{"formula": "CaMg5As4", "sg": "P-3m1", "xc": "PET-OMAD-S (machine-learned potential)", "modulus of rigidity (Hill average) [GPa]": 29.28, "Hill Young's modulus EH [GPa]": 73.97, "elastic tensor component C11 [GPa]": 97.77, "elastic tensor component C12 [GPa]": 41.99, "elastic tensor component C13 [GPa]": 27.35, "elastic tensor component C33 [GPa]": 83.37}
{"formula": "cubic SnCuRhHf", "sg": "F-43m", "xc": "HISS", "modulus of rigidity (Hill average) [GPa]": 39.11, "Hill Young's modulus EH [GPa]": 109.2, "elastic tensor component C11 [GPa]": 188.1, "elastic tensor component C12 [GPa]": 167.1, "elastic tensor component C44 [GPa]": 86.34, "VRH Poisson's ratio": 0.396}
{"formula": "monoclinic InTlCs2O4", "sg": "P2/m", "xc": "DFT-PBEsol", "modulus of rigidity (Hill average) [GPa]": 35.42, "Hill Young's modulus EH [GPa]": 93.38, "maximum phonon frequency at Γ (simulation cell) [cm-1]": 436.0, "VRH Poisson's ratio": 0.318, "longitudinal sound velocity vl (polycrystalline) [km/s]": 4.129, "transverse sound velocity vt of the polycrystalline aggregate [km/s]": 2.132}
{"formula": "trigonal barium phosphide", "sg": "P-3m1", "xc": "DFT-PBEsol", "modulus of rigidity (Hill average) [GPa]": 16.25, "Hill Young's modulus EH [GPa]": 42.48, "elastic tensor component C11 [GPa]": 62.55, "elastic tensor component C12 [GPa]": 33.83, "elastic tensor component C13 [GPa]": 23.55, "elastic tensor component C33 [GPa]": 48.66}
{"formula": "orthorhombic Al3Zn3Cu3Ni2Co", "sg": "Cmm2", "xc": "SevenNet-0 (machine-learned potential)", "modulus of rigidity (Hill average) [GPa]": 25.28, "Hill Young's modulus EH [GPa]": 70.86, "maximum phonon frequency at Γ (simulation cell) [cm-1]": 314.3, "ΔH_mix relative to NiCuZnAl (P4mm) and CoCuZnAl (P4mm) [meV/atom]": 3.558, "VRH Poisson's ratio": 0.402, "longitudinal sound velocity vl (polycrystalline) [km/s]": 4.675}
{"formula": "YIn2Al", "sg": "P4/mmm", "xc": "HSE12s", "modulus of rigidity (Hill average) [GPa]": 37.45, "Hill Young's modulus EH [GPa]": 94.02, "elastic tensor component C11 [GPa]": 118.1, "elastic tensor component C12 [GPa]": 36.69, "elastic tensor component C13 [GPa]": 39.65, "elastic tensor component C33 [GPa]": 108.4}
{"formula": "AgInSe2O8", "sg": "C2/m", "xc": "SevenNet-0 (machine-learned potential)", "modulus of rigidity (Hill average) [GPa]": 14.76, "Hill Young's modulus EH [GPa]": 37.83, "VRH Poisson's ratio": 0.281, "longitudinal sound velocity vl (polycrystalline) [km/s]": 3.304, "transverse sound velocity vt of the polycrystalline aggregate [km/s]": 1.823, "Debye temperature from elastic constants [K]": 240.8}
{"formula": "tetragonal Cu6IrRh", "sg": "P4/mmm", "xc": "DFT-PBEsol", "modulus of rigidity (Hill average) [GPa]": 57.17, "Hill Young's modulus EH [GPa]": 157.0, "elastic tensor component C11 [GPa]": 237.4, "elastic tensor component C12 [GPa]": 191.0, "elastic tensor component C13 [GPa]": 190.8, "elastic tensor component C33 [GPa]": 237.5}
{"formula": "hexagonal LuKO2", "sg": "P63/mmc", "xc": "DFT-PBEsol", "modulus of rigidity (Hill average) [GPa]": 56.48, "Hill Young's modulus EH [GPa]": 140.9, "elastic tensor component C11 [GPa]": 211.8, "elastic tensor component C12 [GPa]": 57.29, "elastic tensor component C13 [GPa]": 35.39}
{"formula": "tetragonal SnZnRuTi", "sg": "I-4m2", "xc": "DFT-PBEsol", "modulus of rigidity (Hill average) [GPa]": 28.73, "Hill Young's modulus EH [GPa]": 81.37, "elastic tensor component C11 [GPa]": 223.1, "elastic tensor component C12 [GPa]": 120.5, "elastic tensor component C13 [GPa]": 146.5, "elastic tensor component C33 [GPa]": 182.5}
{"formula": "tetragonal AlHg2CuSe4", "sg": "I-4", "xc": "DFT-PBEsol", "modulus of rigidity (Hill average) [GPa]": 20.44, "Hill Young's modulus EH [GPa]": 55.12, "elastic tensor component C11 [GPa]": 78.00, "elastic tensor component C12 [GPa]": 53.12, "elastic tensor component C13 [GPa]": 52.49, "elastic tensor component C33 [GPa]": 74.68}
{"formula": "monoclinic ordered MgCdSnSe2.5S0.5", "sg": "Cm", "xc": "DFT-PBEsol", "modulus of rigidity (Hill average) [GPa]": 29.25, "Hill Young's modulus EH [GPa]": 76.24, "maximum phonon frequency at Γ (simulation cell) [cm-1]": 251.4, "ΔH_mix relative to MgCdSnS3 (P3m1) and MgCdSnSe3 (P3m1) [meV/atom]": 2.699, "VRH Poisson's ratio": 0.303, "longitudinal sound velocity vl (polycrystalline) [km/s]": 4.252}
{"formula": "rhombohedral Y6PO12", "sg": "R-3", "xc": "SevenNet-l3i5 (machine-learned potential)", "modulus of rigidity (Hill average) [GPa]": 58.16, "Hill Young's modulus EH [GPa]": 152.9, "elastic tensor component C11 [GPa]": 209.7, "elastic tensor component C12 [GPa]": 107.9, "elastic tensor component C13 [GPa]": 92.60, "elastic tensor component C33 [GPa]": 234.5}
{"formula": "rhombohedral AuSr2P", "sg": "R-3m", "xc": "PET-MAD-S 1.6 (machine-learned potential)", "modulus of rigidity (Hill average) [GPa]": 20.83, "Hill Young's modulus EH [GPa]": 53.27, "energy difference ΔE with respect to the Fm-3m phase [meV/atom]": 7.44, "VRH Poisson's ratio": 0.279, "longitudinal sound velocity vl (polycrystalline) [km/s]": 3.578, "transverse sound velocity vt of the polycrystalline aggregate [km/s]": 1.981}
{"formula": "monoclinic Zr2HfO6", "sg": "Cm", "xc": "MACE-MPA-0 (machine-learned potential)", "modulus of rigidity (Hill average) [GPa]": 58.29, "Hill Young's modulus EH [GPa]": 153.6, "VRH Poisson's ratio": 0.317, "longitudinal sound velocity vl (polycrystalline) [km/s]": 6.047, "transverse sound velocity vt of the polycrystalline aggregate [km/s]": 3.128, "Debye temperature from elastic constants [K]": 431.0}
{"formula": "monoclinic WVGe2Si2", "sg": "C2/m", "xc": "PET-MAD-S 1.6 (machine-learned potential)", "modulus of rigidity (Hill average) [GPa]": 143.7, "Hill Young's modulus EH [GPa]": 337.8, "VRH Poisson's ratio": 0.175, "longitudinal sound velocity vl (polycrystalline) [km/s]": 6.445, "transverse sound velocity vt of the polycrystalline aggregate [km/s]": 4.044, "Debye temperature from elastic constants [K]": 553.5}
{"formula": "rhombohedral RuNa2I6", "sg": "R-3", "xc": "rVV10", "modulus of rigidity (Hill average) [GPa]": 7.57, "Hill Young's modulus EH [GPa]": 20.02, "elastic tensor component C11 [GPa]": 29.66, "elastic tensor component C12 [GPa]": 14.45, "elastic tensor component C13 [GPa]": 13.28, "elastic tensor component C33 [GPa]": 27.90}
{"formula": "hexagonal potassium phosphide", "sg": "P63/mmc", "xc": "PET-OMAD-S (machine-learned potential)", "modulus of rigidity (Hill average) [GPa]": 6.50, "Hill Young's modulus EH [GPa]": 16.91, "elastic tensor component C11 [GPa]": 24.03, "elastic tensor component C12 [GPa]": 13.33, "elastic tensor component C13 [GPa]": 4.99, "elastic tensor component C33 [GPa]": 33.02}
{"formula": "rhombohedral ScAl3O6", "sg": "R-3", "xc": "DFT-PBEsol", "modulus of rigidity (Hill average) [GPa]": 83.24, "Hill Young's modulus EH [GPa]": 220.2, "elastic tensor component C11 [GPa]": 315.1, "elastic tensor component C12 [GPa]": 153.8, "elastic tensor component C13 [GPa]": 158.5}
{"formula": "trigonal RbGeSbBr6", "sg": "P312", "xc": "SevenNet-l3i5 (machine-learned potential)", "modulus of rigidity (Hill average) [GPa]": 4.41, "Hill Young's modulus EH [GPa]": 11.54, "elastic tensor component C11 [GPa]": 21.58, "elastic tensor component C12 [GPa]": 11.19, "elastic tensor component C13 [GPa]": 6.28, "elastic tensor component C33 [GPa]": 9.80}
{"formula": "cubic SnHf3O8", "sg": "P-43m", "xc": "PET-OMAD-S (machine-learned potential)", "modulus of rigidity (Hill average) [GPa]": 25.30, "Hill Young's modulus EH [GPa]": 73.11, "elastic tensor component C11 [GPa]": 255.3, "elastic tensor component C12 [GPa]": 204.3, "elastic tensor component C44 [GPa]": 25.19, "VRH Poisson's ratio": 0.445}
{"formula": "SnSiC", "sg": "P-3m1", "xc": "HSE12s", "modulus of rigidity (Hill average) [GPa]": 77.29, "Hill Young's modulus EH [GPa]": 188.3, "elastic tensor component C11 [GPa]": 232.6, "elastic tensor component C12 [GPa]": 51.41, "elastic tensor component C13 [GPa]": 38.96, "elastic tensor component C33 [GPa]": 279.5}
{"formula": "CdMg2Zn2STe4", "sg": "Cm", "xc": "MACE-MPA-0 (machine-learned potential)", "modulus of rigidity (Hill average) [GPa]": 16.57, "Hill Young's modulus EH [GPa]": 43.94, "maximum phonon frequency at Γ (simulation cell) [cm-1]": 301.8, "ΔH_mix relative to CdZn4STe4 (Imm2) and CdMg4STe4 (Imm2) [meV/atom]": 10.72, "VRH Poisson's ratio": 0.326, "longitudinal sound velocity vl (polycrystalline) [km/s]": 3.774}
{"formula": "monoclinic ordered Zr0.25Ti0.75Si", "sg": "Cm", "xc": "PET-MAD-S 1.6 (machine-learned potential)", "modulus of rigidity (Hill average) [GPa]": 87.54, "Hill Young's modulus EH [GPa]": 216.9, "maximum phonon frequency at Γ (simulation cell) [cm-1]": 460.4, "ΔH_mix relative to ZrSi (Cmcm) and TiSi (Cmcm) [meV/atom]": 34.53, "VRH Poisson's ratio": 0.239, "longitudinal sound velocity vl (polycrystalline) [km/s]": 7.433}
{"formula": "monoclinic ordered Sn0.5Si0.5PbO4", "sg": "P2/m", "xc": "MACE-MPA-0 (machine-learned potential)", "modulus of rigidity (Hill average) [GPa]": 72.61, "Hill Young's modulus EH [GPa]": 189.9, "VRH Poisson's ratio": 0.308, "longitudinal sound velocity vl (polycrystalline) [km/s]": 5.832, "transverse sound velocity vt of the polycrystalline aggregate [km/s]": 3.073, "Debye temperature from elastic constants [K]": 441.9}
{"formula": "monoclinic chromium gallium carbide", "sg": "C2/m", "xc": "PET-OMat-S (machine-learned potential)", "modulus of rigidity (Hill average) [GPa]": 57.75, "Hill Young's modulus EH [GPa]": 154.2, "VRH Poisson's ratio": 0.336, "longitudinal sound velocity vl (polycrystalline) [km/s]": 5.855, "transverse sound velocity vt of the polycrystalline aggregate [km/s]": 2.913, "Debye temperature from elastic constants [K]": 433.3}
{"formula": "rhombohedral SnCdAsSb", "sg": "R3m", "xc": "PET-OMat-S (machine-learned potential)", "modulus of rigidity (Hill average) [GPa]": 15.05, "Hill Young's modulus EH [GPa]": 39.73, "elastic tensor component C11 [GPa]": 70.57, "elastic tensor component C12 [GPa]": 32.45, "elastic tensor component C13 [GPa]": 17.38, "elastic tensor component C33 [GPa]": 59.89}
{"formula": "tetragonal AlCuNi2", "sg": "P4/mmm", "xc": "EAM (force field)", "remark": "doubtful: it relaxed to a cell whose proportions differ from the given one's by over 8%", "modulus of rigidity (Hill average) [GPa]": 31.83, "Hill Young's modulus EH [GPa]": 82.05, "elastic tensor component C11 [GPa]": 88.30, "elastic tensor component C12 [GPa]": 59.76, "elastic tensor component C13 [GPa]": 51.71, "elastic tensor component C33 [GPa]": 81.83}
{"formula": "SrCaSn", "sg": "F-43m", "xc": "PET-OMat-S (machine-learned potential)", "modulus of rigidity (Hill average) [GPa]": 17.92, "Hill Young's modulus EH [GPa]": 43.92, "elastic tensor component C11 [GPa]": 57.54, "elastic tensor component C12 [GPa]": 11.17, "elastic tensor component C44 [GPa]": 15.08, "VRH Poisson's ratio": 0.225}
{"formula": "monoclinic ordered BSi1.5Ge0.5P", "sg": "C2", "xc": "MACE-MPA-0 (machine-learned potential)", "modulus of rigidity (Hill average) [GPa]": 55.20, "Hill Young's modulus EH [GPa]": 142.5, "maximum phonon frequency at Γ (simulation cell) [cm-1]": 486.1, "ΔH_mix relative to BSi2P (I-42d) and BGe2P (I-42d) [meV/atom]": -4.217, "VRH Poisson's ratio": 0.290, "empirical-model Hv [GPa]": 8.336}
{"formula": "Ba3Lu2O7", "sg": "I4/mmm", "xc": "MACE-MPA-0 (machine-learned potential)", "modulus of rigidity (Hill average) [GPa]": 40.85, "Hill Young's modulus EH [GPa]": 105.8, "elastic tensor component C11 [GPa]": 171.9, "elastic tensor component C12 [GPa]": 54.07, "elastic tensor component C13 [GPa]": 46.77, "elastic tensor component C33 [GPa]": 138.4}
{"formula": "cubic AlCuNiNb", "sg": "F-43m", "xc": "MACE-MPA-0 (machine-learned potential)", "modulus of rigidity (Hill average) [GPa]": 54.56, "Hill Young's modulus EH [GPa]": 148.3, "elastic tensor component C11 [GPa]": 210.4, "elastic tensor component C12 [GPa]": 157.1, "elastic tensor component C44 [GPa]": 87.85, "VRH Poisson's ratio": 0.359}